Calculated properties

Calculations on Mg4Fe7V(SO4)8F8 [P-1] with r2SCAN+U yield a bulk modulus B0 of 70 GPa. Calculations on CaLa7Bi7TeO32 [P2] with r²SCAN yield a V/N of 14.6 A^3/atom. Calculations on the (0001) surface of Ti2GaSnC [R3m] with r²SCAN (remark: on the Ga side of (0001), next to Ga) yield a dissociative adsorption barrier of gas-phase H2O (r2SCAN) of 0.20 eV, a r2SCAN activation energy for dissociation of adsorbed H2O of 0.66 eV, a r²SCAN transition state energy for dissociative chemisorption of H2O of 0.2 eV and a r2SCAN dissociative adsorption energy of H2O (adjacent fragments) of -0.71 eV. With r²SCAN, we obtain for Ta7Ru16Al9 [P4/mmm] a calculated bandgap of 0.00 eV. With GGA-PBEsol, we obtain for Ti6Fe5In2 [Cmmm] a ΔEf of -0.35 eV/atom. Calculations on Ba4Sc2Hf2O11 [C2] with r²SCAN yield a magnetic moment per atom of 0.00 Bohr magnetons per atom. With r2SCAN+rVV10, we obtain for Li6Rh4Pt8Ge3Si3 [P4/mmm] a V/N of 12.9 A^3/atom. Calculations on CsCuAl3Si [P4/nmm] with r2SCAN+rVV10 yield a density of 3.93 g/cm3, a signed distance to the hull of all other phases (positive above) of 12 meV atom⁻¹, a crystal binding energy relative to isolated atoms of 3.65 eV/atom and a density of states at the Fermi energy of 0.18 per eV per atom.